Within r2SCAN meta-GGA, V2Fe4BeSi (P4/mmm) is found to have a theoretical density of 7.23 g/cm^3, an energy above the convex hull of competing phases of 23 meV atom⁻¹, an atomisation energy per atom of 4.82 eV/atom and a density of states at the Fermi level of 0.02 per eV per atom. Na2LiVO4 (I-4) was studied in r2SCAN meta-GGA, where its theoretical density equals 2.70 g/cm^3 and its atomisation energy per atom equals 4.87 eV/atom. Within r2SCAN+rVV10, Cd3SnP2S2 (No. 123) is found to have a theoretical density of 5.91 g/cm^3, an energy above the convex hull of competing phases of 213 meV atom⁻¹, an atomisation energy per atom of 2.85 eV/atom and a density of states at the Fermi level of 0.31 per eV per atom. Within r2SCAN+U+rVV10, AgFeO(SeO3) (No. 2) is found to have a theoretical density of 5.46 g/cm^3 and an energy above the convex hull of competing phases of 97 meV atom⁻¹. Within r2SCAN meta-GGA, YMoAlC (Amm2) is found to have a theoretical density of 5.72 g/cm^3, an energy above the convex hull of competing phases of 64 meV atom⁻¹, an atomisation energy per atom of 5.65 eV/atom and a density of states at the Fermi level of 0.44 per eV per atom. Within r2SCAN+rVV10, AgNbSiS4 (P-1) is found to have a theoretical density of 4.06 g/cm^3, an energy above the convex hull of competing phases of 44 meV atom⁻¹, an atomisation energy per atom of 4.69 eV/atom and a density of states at the Fermi level of 0.23 per eV per atom. magnesium vanadium oxide (MgV2O4) (No. 88) was studied in r2SCAN+U, where its theoretical density equals 4.22 g/cm^3 and its energy above the convex hull of competing phases equals -32 meV atom⁻¹. In experiments on MgV2O4 (spinel, Fd-3m), the density is 4.246 g/cm³ (X-ray density). Within r2SCAN meta-GGA, silver tantalum sulfide (AgTaS3) (No. 62) is found to have a theoretical density of 5.57 g/cm^3, an energy above the convex hull of competing phases of 50 meV atom⁻¹ and an atomisation energy per atom of 4.67 eV/atom. When AgTaS3 (phase not stated) is measured, the density is 6.82 g/cm³ (orthorhombic, layered). Within r2SCAN meta-GGA, iron palladium telluride (FePdTe2) (No. 7) is found to have a theoretical density of 6.76 g/cm^3, an energy above the convex hull of competing phases of 118 meV atom⁻¹, an atomisation energy per atom of 3.46 eV/atom and a density of states at the Fermi level of 0.40 per eV per atom. FeGeTe (No. 12) was studied in r2SCAN meta-GGA, where its theoretical density equals 5.13 g/cm^3, its energy above the convex hull of competing phases equals 274 meV atom⁻¹, its atomisation energy per atom equals 3.42 eV/atom and its density of states at the Fermi level equals 0.46 per eV per atom. Within r2SCAN+D4, zinc gallium bismuth selenide (ZnGaBiSe) (No. 156) is found to have a theoretical density of 6.48 g/cm^3, an energy above the convex hull of competing phases of 106 meV atom⁻¹ and a density of states at the Fermi level of 0.02 per eV per atom. Be3AlCrVO8 (No. 11) was studied in r2SCAN+U, where its theoretical density equals 4.01 g/cm^3. Within r2SCAN meta-GGA, Ir2SiO7 (No. 4) is found to have a theoretical density of 7.13 g/cm^3, an energy above the convex hull of competing phases of 121 meV atom⁻¹, an atomisation energy per atom of 5.24 eV/atom and a density of states at the Fermi level of 0.33 per eV per atom. Within r2SCAN meta-GGA, LiAgFeNbO5 (C2) is found to have a theoretical density of 5.21 g/cm^3, an energy above the convex hull of competing phases of 56 meV atom⁻¹ and an atomisation energy per atom of 5.30 eV/atom. Within r2SCAN meta-GGA, copper nickel aluminum selenide (Cu2NiAlSe4) (No. 82) is found to have a theoretical density of 5.26 g/cm^3, an energy above the convex hull of competing phases of 37 meV atom⁻¹, an atomisation energy per atom of 3.75 eV/atom and a density of states at the Fermi level of 0.26 per eV per atom. Within r2SCAN meta-GGA, manganese gallium germanide (Mn2GaGe) (No. 139) is found to have a theoretical density of 7.37 g/cm^3, an energy above the convex hull of competing phases of 68 meV atom⁻¹, an atomisation energy per atom of 3.42 eV/atom and a density of states at the Fermi level of 0.40 per eV per atom.